DFT results

Calculations on C on Ga's site with added H near the interface of Al2O3 on GaN(0001) (1.3 Å into the GaN from interface 1, the Ga face, (0001), of GaN against Al2O3) with r²SCAN (remark: one site in one model; a metastable level in HSE06; the passivant doesn't stay bonded at the defect; the same calculation in HSE06 missed its lab check) yield an E_t − E_v (+1/0), GaN of 0.62 eV. With r²SCAN, we obtain for Ge on Ga's site with added H near the interface of Si3N4 on the polar faces of GaN (3.2 Å into the GaN from interface 1, the Ga face, (0001), of GaN against Si3N4) (remark: one site in one model; the passivant doesn't stay bonded at the defect; the same calculation in HSE06 missed its lab check) an E_t − E_v (+2/0), GaN of 1.92 eV. Calculations on Ge on Ga's site with added H near the interface of SiO2 on the polar faces of GaN (3.2 Å into the GaN from interface 1, the Ga face, (0001), of GaN against SiO2) with r²SCAN (remark: one site in one model; one charge is only metastable; the same calculation in HSE06 missed its lab check) yield an E_t − E_v (+1/0), GaN of 2.64 eV.